## RhCoFe2P2 (Pmc21, No. 26)
HSE results
calculated E_gap: 0.00 eV

## CsSbTeO6 (P312, No. 149)
r2SCAN + SOC results
magnitude of the valence-band spin splitting: 1 meV
conduction band spin-splitting energy: 0.00 meV

## Pt4Rh4W (I4/mmm, No. 139)
r²SCAN results
electronic DOS at the Fermi energy: 0.92 per eV per atom

## Np3Ba4LiO12 (Im-3m, No. 229)
HSE results
calculated E_gap: 3.06 eV

## Ba4Sr5Au2 (P2/m)
r2SCAN+rVV10 results
average net Bader charge per Ba atom: 0.80 e
average net Bader charge per Sr atom: 0.16 e
average net Bader charge per Au atom: -1.99 e

## HfSbTe (Immm, No. 71), Sb-121 Mossbauer data
r2SCAN+rVV10 results
δ_IS (Sb, rel. to InSb): 0.23 mm/s
e²qQ for Sb: -11.82 mm/s
principal EFG component V_zz at the Sb site: 27.0 ×10²¹ V/m²
quadrupole asymmetry parameter for antimony: 0.34

## ZrFe4Sn (F-43m)
r²SCAN results
bulk modulus B_0: 120 GPa

## Al5Au2Ca (Immm, No. 71)
r²SCAN results
volume: 18.8 Å³ per atom